Calculated properties

According to rev-vdW-DF2, the reaction RuCp2* → Ru(cyclo[CCHCHCHCH])(Cp)* + H* on Ru(0001) precovered with 7.5 NH per nm² (1.59 nm² cell) (remark: this method missed its lab check on clean surfaces' barriers; it binds differently on the clean surface) has a transition-state destabilization relative to the clean surface, both energies referenced to the gas (positive = less stable) of 0.61 eV.